aluminium nitride (AlN) (P6_3mc), wurtzite phase, under uniaxial compressive stress in the [10-10] direction | HSE06 on r²SCAN geometries (remark: not checked against measurements) | compressive strength of the perfect crystal (estimated at the strain of the r²SCAN stress peak): 34.1 GPa